Calculated properties

Formula, Space group, System, Theory, E_form [eV per atom]
TiRh₂Si, Pnma, -, PBE, -0.84
cadmium pyrosulfate, C2/c, -, r2SCAN+rVV10, -1.36
LiLu2O3(OH), Pm, -, PBE0, -2.73
LiNbO3-type zinc metagermanate, -, -, HSE06, -1.57
BiLu₄O₄I, Cmmm, -, optB86b-vdW, -2.82
B₈Se₁₂S₃I₆, P6₃/m, -, r2SCAN+rVV10, -0.15
MnCoAc₂O₆, P6₃mc, -, r2SCAN+U, -2.79
boron orthophosphate, Cc, -, PBE0, -2.41
Ni₂Mn₄Sr₃P₆, I4/mmm, -, r²SCAN, -0.95
EuCaS₂, P4/mmm, -, r²SCAN, -2.44
TiFeO₄, Cmmm, -, r2SCAN+rVV10, -2.36
Be₃Eu₄Si₅, P6̄m2, -, r²SCAN, -0.54
CuICl, P21/c, -, r2SCAN+rVV10, -0.46
EuZn, Pm-3m, -, PBE, -0.32
Al₄ULu, F4̄3m, -, PBE, -0.23
Hg₂RbBr₅, I4/mcm, no spin, r2SCAN+rVV10, -0.87